crystal & space group & case & method & remark & substitution energy [eV] \\
\hline
cubic ScTaFe₂ & #225 & Mn atom occupying a Fe lattice site, 1 in every 16 substituted & PBEsol & - & 0.2 \\
monoclinic ordered W₀.₇₅Mo₀.₂₅Si₂ & #10 & Mn atom occupying a W lattice site (site 1 of 2), 1 in every 6 substituted & SevenNet-l3i5 (machine-learned potential) & - & 0.1 \\
trigonal Cd₂HgS₃ & #156 & Se atom occupying a S lattice site (site 3 of 6), 1 in every 18 substituted & PBEsol & - & 0.1 \\
monoclinic ordered Ge₀.₅Si₂.₅N₄ & #6 & C atom occupying a N lattice site (site 1 of 8), 1 in every 24 substituted & PBE & doubtful: it includes the strain energy of another functional's geometry & 3.3 \\
hexagonal molybdenum mononitride & #194 & Ru atom occupying a Mo lattice site (site 1 of 2), 1 in every 16 substituted & MACE-MPA-0 (machine-learned potential) & doubtful & 1.7 \\
rhombohedral ordered Ge₀.₁Si₀.₉ & #160 & P atom occupying a Si lattice site (site 9 of 9), 1 in every 36 substituted & PBE & doubtful: it includes the strain energy of another functional's geometry & 0.2 \\
Sb4S5Se & P1 & Pb substituting for Sb (site 2 of 4), 1 in 12 & PBE+D3(BJ) & - & -0.1 \\
trigonal ordered MoS₁.₂₅Te₀.₇₅ & #156 & P atom occupying a S lattice site (site 1 of 5), 1 in every 20 substituted & r2SCAN+D3(BJ) & - & 1.5 \\
orthorhombic ordered PbS₀.₅Se₀.₅ & #59 & As atom occupying a Se lattice site, 1 in every 8 substituted & PBEsol & doubtful: it includes the strain energy of another functional's geometry & 1.4 \\
IrPt3Si4 & Pm & Mn substituting for Ir, 1 in 4 & PET-OMat-S (machine-learned potential) & - & 0.8 \\
tetragonal Na₄OBr₂ & #139 & F atom occupying an O lattice site, 1 in every 5 substituted & LDA & - & -0.6 \\
beta-Si3N4 & P63/m & O substituting for N (site 2 of 2), 1 in 16 & LDA & doubtful: it includes the strain energy of another functional's geometry & 1.3 \\
tetragonal Sr₂HfZrO₆ & #87 & La atom occupying a Sr lattice site, 1 in every 6 substituted & PET-OMat-S+D3(BJ) (machine-learned potential) & - & -0.1 \\
cubic ordered Si₀.₈₇₅Ge₀.₁₂₅ & #215 & Sn atom occupying a Ge lattice site, 1 in every 4 substituted & SevenNet-0 (machine-learned potential) & - & 0.4 \\
ScInAl2N4 & I-4 & Ge substituting for In, 1 in 4 & r2SCAN & - & 1.7 \\
Nb2C & P-3m1 & B substituting for C, under -1% of biaxial strain in the (0001) plane, 1 in 9 & PET-MAD-S 1.6 (machine-learned potential) & - & 0.5 \\
rhombohedral Ge₂Si₅ & #160 & As atom occupying a Si lattice site (site 3 of 10), 1 in every 30 substituted & PBEsol & - & 0.6 \\
In2PSb & P-4m2 & Sn substituting for Sb, 1 in 8 & LDA & doubtful: it includes the strain energy of another functional's geometry & 0.8 \\
tetragonal ZrSnTe & #129 & Hf atom occupying a Zr lattice site, 1 in every 8 substituted & SevenNet-0 (machine-learned potential) & - & 0.4 \\
rhombohedral zinc metasilicate & #155 & Al atom occupying a Si lattice site, 1 in every 8 substituted & PBEsol+D3(BJ) & doubtful: it includes the strain energy of another functional's geometry & 0.7 \\
antifluorite diberyllium boride & - & Ni atom occupying a Be lattice site, 1 in every 32 substituted & PET-OMat-S (machine-learned potential) & - & -0.4 \\
monoclinic HfSnS₂Se₂ & #6 & Ti atom occupying a Hf lattice site, 1 in every 4 substituted & LDA & doubtful: it includes the strain energy of another functional's geometry & 0.7 \\
cubic lead monotelluride & #225 & Bi atom occupying a Te lattice site, 1 in every 16 substituted & r2SCAN+rVV10 & doubtful & 1.6 \\
1T-titanium disulphide & - & vanadium atom occupying a Ti lattice site, +1% (0001) epitaxial strain, dopant fraction 1/9 & MACE-MPA-0 (machine-learned potential) & doubtful: it includes the strain energy of another functional's geometry & 1.4 \\